Simulation summary

Al₂AsSb [R3m], +2% isotropic strain within the (112̄0) plane / HSE06@PBE / calculated band gap 0.7 eV
MgCd₂PbO₄ [Amm2] / HSE06@PBE / calculated band gap 1.8 eV
Pb₃Ti₂SnO₉ [Pm], +2.25% isotropic strain within the (001) plane / GGA-PBEsol / calculated band gap 2.2 eV
InBeN [Cmce] / r2SCAN meta-GGA / calculated band gap 0.0 eV